At the DFT (r2SCAN) level, an O atom (bonded to 1 Ga and 3 Zn; 3.85 Å from the defect) at an O vacancy holding one H (charge -1; as H on metal; the missing O was bonded to 1 In, 1 Ga and 1 Zn; nearest metals Ga at 1.8 Å, Zn at 2.0 Å, In at 2.5 Å, Zn at 3.0 Å and Zn at 3.3 Å) in amorphous 2:1:2 indium-gallium-zinc oxide (remark: such values missed their lab check; a learned potential made the glass; it may ionize in a larger cell; metals trap two of the electrons, and in HSE06 such forms are almost never as stable as charge +1; includes a lasting rearrangement of the glass) shows a ¹⁷O QCC (C_Q) of 2.78 MHz and a quadrupolar asymmetry parameter ηQ of 0.70. At the LAK on r2SCAN geometries level, an O atom (bonded to 3 Ga and 1 Zn; 3.13 Å from the defect) at an O vacancy (charge +2; the missing O was bonded to 2 Ga and 1 Zn; nearest metals Zn at 2.2 Å, Ga at 2.3 Å, Ga at 2.6 Å, Zn at 3.3 Å and Zn at 3.5 Å) in amorphous 1:2:1 indium-gallium-zinc oxide (remark: such values missed their lab check; a learned potential made the glass) shows a ¹⁷O QCC (C_Q) of 4.83 MHz.